dissociation CH₃OH* → CH₃O* + H* on the Mo(110) surface precovered with 1.1 toluene molecules per nm², A = 1.75 nm² / harmonic transition-state theory on rev-vdW-DF2 (remark: this method missed its lab check on clean surfaces' barriers) / log10 of the forward rate constant in s⁻¹ at 200 °C 11.7 / log10 of the forward rate constant in s⁻¹ at 300 °C 11.9 / log10 of the forward rate constant in s⁻¹ at 400 °C 12.0 / log10 of the backward rate constant in site⁻¹ s⁻¹ at 300 °C and unit coverages -2.3
reaction Rh(cod)(Cp)* → Rh(Cp)* + cod* on Rh(211), cod: 1,5-cyclooctadiene / harmonic transition-state theory on r2SCAN+rVV10//rev-vdW-DF2 (remark: the same calculation in rev-vdW-DF2 missed its lab check on barriers; an adsorbate's ring lies on the surface, and has nearly left its metal; DFT didn't follow the whole path; the slab's lower magnetic state isn't used) / log10 of the forward rate constant in s⁻¹ at 200 °C 8.5 / log10 of the forward rate constant in s⁻¹ at 300 °C 9.3 / log10 of the forward rate constant in s⁻¹ at 400 °C 9.9 / log10 of the backward rate constant in site⁻¹ s⁻¹ at 300 °C and unit coverages -5.0
the reaction CH3CHCH3* → CH3CHCH2* + H* on Al/Cu-terminated θ-CuAl2(101) / harmonic transition-state theory on optB88-vdW//rev-vdW-DF2 (remark: the same calculation in rev-vdW-DF2 missed its lab check on barriers) / log10 of the forward rate constant in s⁻¹ at 200 °C -1.1 / log10 of the forward rate constant in s⁻¹ at 300 °C 1.3 / log10 of the forward rate constant in s⁻¹ at 400 °C 3.1 / log10 of the backward rate constant in site⁻¹ s⁻¹ at 300 °C and unit coverages 6.5
the reaction Co(tmeda)Cl2* → CoCl2* + tmeda* on Si-terminated CoSi2(111) precovered with 8.1 H per nm², 1.49 nm² cell, tmeda: tetramethylethylenediamine / harmonic transition-state theory on optB88-vdW//rev-vdW-DF2 (remark: the same calculation in rev-vdW-DF2 missed its lab check on clean surfaces' barriers; an adsorbed state may be short-lived; it may split as it lands; the layer has a lower arrangement that the search missed; may be too fast, as any rise to the separated fragments isn't counted) / log10 of the forward rate constant in s⁻¹ at 200 °C 6.4 / log10 of the forward rate constant in s⁻¹ at 300 °C 7.6 / log10 of the forward rate constant in s⁻¹ at 400 °C 8.5
cleavage of the Al–N(CH₃)₂ bond in adsorbed Al(N(CH₃)₂)F₂, yielding AlF₂* + N(CH₃)₂*, on Al/Ru-terminated RuAl(110) / harmonic transition-state theory on r2SCAN+rVV10//rev-vdW-DF2 (remark: the same calculation in rev-vdW-DF2 missed its lab check on barriers; the slab's lower magnetic state isn't used) / log10 of the forward rate constant in s⁻¹ at 200 °C 7.9 / log10 of the forward rate constant in s⁻¹ at 300 °C 8.6 / log10 of the forward rate constant in s⁻¹ at 400 °C 9.2 / log10 of the backward rate constant in site⁻¹ s⁻¹ at 300 °C and unit coverages 12.4 / log10 of the reaction probability per incident gas molecule at 300 °C 0.0
HCHO* → CH₂* + O* on Cp-precovered Ru(0001) (1.9 Cp/nm²), A = 1.59 nm² / harmonic transition-state theory on rev-vdW-DF2 (remark: this method missed its lab check on clean surfaces' barriers) / log10 of the forward rate constant in s⁻¹ at 200 °C 3.1 / log10 of the forward rate constant in s⁻¹ at 300 °C 4.9 / log10 of the forward rate constant in s⁻¹ at 400 °C 6.1 / log10 of the backward rate constant in site⁻¹ s⁻¹ at 300 °C and unit coverages -3.7
the reaction SiCl2I* → SiClI* + Cl* on Si-terminated Mo5Si3(110) / harmonic transition-state theory on r2SCAN+rVV10//rev-vdW-DF2 (remark: the same calculation in rev-vdW-DF2 missed its lab check on barriers; further bonds break past the saddle) / log10 of the forward rate constant in s⁻¹ at 200 °C 11.0 / log10 of the forward rate constant in s⁻¹ at 300 °C 11.3 / log10 of the forward rate constant in s⁻¹ at 400 °C 11.5 / log10 of the backward rate constant in site⁻¹ s⁻¹ at 300 °C and unit coverages 1.8
surface reaction Ir(CH₂CH)(C₂H₄)_ads → Ir(C₂H₄)_ads + CH₂CH_ads over Ir(100) / harmonic transition-state theory on RPBE//rev-vdW-DF2 / log10 of the forward rate constant in s⁻¹ at 200 °C 9.4 / log10 of the forward rate constant in s⁻¹ at 300 °C 9.9 / log10 of the forward rate constant in s⁻¹ at 400 °C 10.3 / log10 of the backward rate constant in site⁻¹ s⁻¹ at 300 °C and unit coverages 7.8
reaction ScCp3* → ScCp2* + (Cp)* on Al/Sc-terminated Al3Sc(111) precovered with 2.5 CH3CH(CH2)CH3 per nm², A = 2.03 nm² / harmonic transition-state theory on rev-vdW-DF2 (remark: this method missed its lab check on clean surfaces' barriers; the barrier may be too high, as the path starts above the reactants' lowest state; only an estimate, as no saddle converged; may be too fast, as any rise to the separated fragments isn't counted) / log10 of the forward rate constant in s⁻¹ at 200 °C 5.4 / log10 of the forward rate constant in s⁻¹ at 300 °C 6.6 / log10 of the forward rate constant in s⁻¹ at 400 °C 7.5
reaction Cu(hfac)2* → Cu(CF3C(O)CC(CF3)O)(hfac)* + H* on Al/Cu-terminated η2-CuAl(001) (axes b < c < a), hfac: hexafluoroacetylacetonate / harmonic transition-state theory on r2SCAN+rVV10//rev-vdW-DF2 (remark: the same calculation in rev-vdW-DF2 missed its lab check on barriers; it probably has a faster way to split; only an estimate, as no saddle converged; further bonds break past the saddle) / log10 of the forward rate constant in s⁻¹ at 200 °C 2.4 / log10 of the forward rate constant in s⁻¹ at 300 °C 4.2 / log10 of the forward rate constant in s⁻¹ at 400 °C 5.6 / log10 of the backward rate constant in site⁻¹ s⁻¹ at 300 °C and unit coverages 2.8 / log10 of the reaction probability per incident gas molecule at 300 °C 0.0
elementary step Zr(CH₃O)(CH₃)* → Zr(CH₃)* + CH₃O* over silicon-terminated ZrSi₂(021) indexed with c < a < b / harmonic transition-state theory on optB88-vdW//rev-vdW-DF2 (remark: the same calculation in rev-vdW-DF2 missed its lab check on barriers; the barrier may be too low, as DFT didn't follow the whole path) / log10 of the forward rate constant in s⁻¹ at 200 °C 3.3 / log10 of the forward rate constant in s⁻¹ at 300 °C 5.0 / log10 of the forward rate constant in s⁻¹ at 400 °C 6.2 / log10 of the backward rate constant in site⁻¹ s⁻¹ at 300 °C and unit coverages 5.5
reaction HfCp(NH)Cl3* + H* → HfCp(NH)Cl2* + HCl* on Hf/N-terminated HfN(100) / harmonic transition-state theory on r2SCAN+rVV10//rev-vdW-DF2 (remark: the same calculation in rev-vdW-DF2 missed its lab check on barriers; only an estimate, as no saddle converged; a reactant or product has no intact minimum) / log10 of the forward reaction rate per site in s⁻¹ at unit coverages and 200 °C -27.1 / log10 of the forward reaction rate per site in s⁻¹ at unit coverages and 300 °C -20.0 / log10 of the forward reaction rate per site in s⁻¹ at unit coverages and 400 °C -15.0
the reaction Al(CH2CHCH2)(CH3)* → Al(CH3)* + CH2CHCH2* on Al-terminated Ni2Al3(10-11) / harmonic transition-state theory on rev-vdW-DF2 (remark: this method missed its lab check on barriers) / log10 of the forward rate constant in s⁻¹ at 200 °C 9.6 / log10 of the forward rate constant in s⁻¹ at 300 °C 10.2 / log10 of the forward rate constant in s⁻¹ at 400 °C 10.6 / log10 of the backward rate constant in site⁻¹ s⁻¹ at 300 °C and unit coverages 4.1
the reaction Mo(N(CH3)2)4* + H* → Mo(N(CH3)2)3* + HN(CH3)2* on Si-terminated tetragonal MoSi2(112) / harmonic transition-state theory on RPBE//rev-vdW-DF2 (remark: the surface itself rearranges; the barrier may be far too high, as the path may not begin at the reactant's lowest pose; only an estimate, as no saddle converged; further bonds break past the saddle) / log10 of the forward reaction rate per site in s⁻¹ at unit coverages and 300 °C -0.7 / log10 of the forward reaction rate per site in s⁻¹ at unit coverages and 400 °C 1.5 / log10 of the backward rate constant in site⁻¹ s⁻¹ at 300 °C and unit coverages -20.7
reaction SiCl₃N(C(CH₃)(NCH₃))(CH₃)* → Me-amd* + SiCl₃* on Ni/Si-terminated NiSi(010) (axes b < a < c), Me-amd: N,N'-dimethylacetamidinate / harmonic transition-state theory on RPBE//rev-vdW-DF2 (remark: a lower, chelated state may have been missed; may include a sideways shift of the top layer, which this method favours; the saddle is mainly another motion than the bond's breaking) / log10 of the forward rate constant in s⁻¹ at 200 °C -2.3 / log10 of the forward rate constant in s⁻¹ at 300 °C 0.4 / log10 of the forward rate constant in s⁻¹ at 400 °C 2.2
Si₂H₆* → SiH₃SiH₂* + H* on Cl-precovered, Si-terminated NiSi₂(111) (9.5 Cl/nm²), A = 1.15 nm² / harmonic transition-state theory on rev-vdW-DF2 (remark: this method missed its lab check on clean surfaces' barriers; the surface itself rearranges; the layer rearranges into a higher form than its reference, and a lower one may exist) / log10 of the forward rate constant in s⁻¹ at 200 °C -4.6 / log10 of the forward rate constant in s⁻¹ at 300 °C -1.8 / log10 of the forward rate constant in s⁻¹ at 400 °C 0.1 / log10 of the backward rate constant in site⁻¹ s⁻¹ at 300 °C and unit coverages 5.9 / log10(reaction probability per collision from the gas) at 300 °C, site blocking by the layer ignored -14.6
the reaction cyclo[CH(SiCl3)CHCHCHCH]* → (Cp)* + SiCl3* on Sc/Si-terminated ScSi(010) (axes c < a < b) / harmonic transition-state theory on rev-vdW-DF2 (remark: this method missed its lab check on barriers; no saddle was found on the path) / log10 of the forward rate constant in s⁻¹ at 200 °C 13.0 / log10 of the forward rate constant in s⁻¹ at 300 °C 13.1 / log10 of the forward rate constant in s⁻¹ at 400 °C 13.1 / log10 of the backward rate constant in site⁻¹ s⁻¹ at 300 °C and unit coverages -7.5 / log10 of the reaction probability per incident gas molecule at 300 °C 0.0
reaction Ti(CH3)2Cp2* → Ti(CH3)Cp2* + CH3* on Si-terminated C54-TiSi2(111) precovered with 13.2 H per nm², A = 1.82 nm² / harmonic transition-state theory on rev-vdW-DF2 (remark: this method missed its lab check on clean surfaces' barriers; the surface itself rearranges; the layer rearranges into a lower form than its reference; the layer has a lower arrangement that the search missed; counts from the reactant's rearranged layer; the top may be too high, as its layer is in a higher form than the reactant's; the search may have missed a lower arrangement of the layer; may include a further rebuilding of the surface; only an estimate, as no saddle converged; may be too fast, as any rise to the separated fragments isn't counted) / log10 of the forward rate constant in s⁻¹ at 200 °C 2.7 / log10 of the forward rate constant in s⁻¹ at 300 °C 4.3 / log10 of the forward rate constant in s⁻¹ at 400 °C 5.4
reaction RhCl(CO)2* → Rh(CO)2* + Cl* on Si-terminated MnP-type RhSi(011) (axes b < a < c) precovered with 7.6 Cl per nm², A = 1.58 nm² / harmonic transition-state theory on optB88-vdW//rev-vdW-DF2 (remark: the same calculation in rev-vdW-DF2 missed its lab check on clean surfaces' barriers; the layer rearranges into a higher form than its reference, and a lower one may exist; an adsorbed state may be short-lived; may be too fast, as any rise to the separated fragments isn't counted) / log10 of the forward rate constant in s⁻¹ at 200 °C 12.5 / log10 of the forward rate constant in s⁻¹ at 300 °C 12.6 / log10 of the forward rate constant in s⁻¹ at 400 °C 12.7
Al(CH₃)F(a) → Al(CH₃)(a) + F(a) on the Al-terminated (100) face of NiAl / harmonic transition-state theory on RPBE//rev-vdW-DF2 / log10 of the forward rate constant in s⁻¹ at 200 °C 9.5 / log10 of the forward rate constant in s⁻¹ at 300 °C 10.1 / log10 of the forward rate constant in s⁻¹ at 400 °C 10.5 / log10 of the backward rate constant in site⁻¹ s⁻¹ at 300 °C and unit coverages 4.9
reaction WHCp2* → WH(Cp)* + (Cp)* on W(110) / harmonic transition-state theory on RPBE//rev-vdW-DF2 (remark: an adsorbate's ring lies on the surface, and has nearly left its metal) / log10 of the forward rate constant in s⁻¹ at 200 °C 11.2 / log10 of the forward rate constant in s⁻¹ at 300 °C 11.4 / log10 of the forward rate constant in s⁻¹ at 400 °C 11.6
WF₅–F bond-breaking step WF₆* → WF₅* + F* on Si-terminated t-WSi₂(112) with 3.2 N(CH₃)₂ nm⁻² preadsorbed, A = 1.24 nm² / harmonic transition-state theory on rev-vdW-DF2 (remark: this method missed its lab check on clean surfaces' barriers; may be too fast, as any rise to the separated fragments isn't counted) / log10 of the forward rate constant in s⁻¹ at 200 °C 9.0 / log10 of the forward rate constant in s⁻¹ at 300 °C 9.6 / log10 of the forward rate constant in s⁻¹ at 400 °C 9.9
SiH₂Cl₂(ads) → SiH₂Cl(ads) + Cl(ads) over O-precovered (12.3 per nm²) Ru/Si-terminated RuSi(110) of the CsCl type, A = 0.97 nm² / harmonic transition-state theory on optB88-vdW//rev-vdW-DF2 (remark: the same calculation in rev-vdW-DF2 missed its lab check on clean surfaces' barriers; the surface itself rearranges; it may split as it lands; the layer has a lower arrangement that the search missed; the layer rearranges into a higher form than its reference, and a lower one may exist; the search may have missed a lower arrangement of the layer; may include a further rebuilding of the surface; only an estimate, as no saddle converged) / log10 of the forward rate constant in s⁻¹ at 200 °C -11.1 / log10 of the forward rate constant in s⁻¹ at 300 °C -7.0 / log10 of the forward rate constant in s⁻¹ at 400 °C -4.2
C₂H₆* → C₂H₅* + H* over the clean Al-terminated D023-ZrAl₃(110) surface / harmonic transition-state theory on rev-vdW-DF2 (remark: this method missed its lab check on barriers) / log10 of the forward rate constant in s⁻¹ at 200 °C -1.3 / log10 of the forward rate constant in s⁻¹ at 300 °C 0.9 / log10 of the forward rate constant in s⁻¹ at 400 °C 2.4 / log10 of the backward rate constant in site⁻¹ s⁻¹ at 300 °C and unit coverages 2.7 / log10 of the reaction probability per incident gas molecule at 300 °C -11.1